| crystal | space group | system | functional | remark | result |
|---|---|---|---|---|---|
| Nb3Te4 | #176 | - | hybrid DFT (HSE06) | - | average DOS within approximately ±0.4 eV of the Fermi level 0.277 states/eV per atom |
| FeCo4Cu3 | #47 | - | DFT (PBEsol) | - | average DOS within approximately ±0.4 eV of the Fermi level 0.980 states/eV per atom; spin polarisation in the vicinity of the Fermi level -62.61 %; largest local spin magnetic moment μ_spin 2.586 Bohr magnetons |
| AgIn3 | #221 | - | DFT (PBEsol) | doubtful | average DOS within approximately ±0.4 eV of the Fermi level 0.407 states/eV per atom |
| Rh2NiAl | #123 | Si_Al defect, 1 in 8 | DFT (r2SCAN) | doubtful: the average over energy may be far from the value at the Fermi level itself, and can even change the other way | average DOS within approximately ±0.4 eV of the Fermi level 0.880 states/eV per atom |
| Au5GaSn4 | #1 | V_Au (q = 0) defect (site 4 of 5), 30-atom cell | optB88-vdW | - | average DOS within approximately ±0.4 eV of the Fermi level 0.403 states/eV per atom |
| PdIn2 | #140 | N_i (q = 0) defect, 24-atom cell | r²SCAN+SOC | - | average DOS within approximately ±0.4 eV of the Fermi level 0.378 states/eV per atom |
| HfPt9Zn2 | #123 | Hf_Zn (q = 0) defect, 24-atom cell | DFT (r2SCAN) | - | average DOS within approximately ±0.4 eV of the Fermi level 0.574 states/eV per atom |
| Zr2RuZn | #123 | Pt_Ru defect, 1 in 8 | DFT (r2SCAN) | - | average DOS within approximately ±0.4 eV of the Fermi level 0.560 states/eV per atom |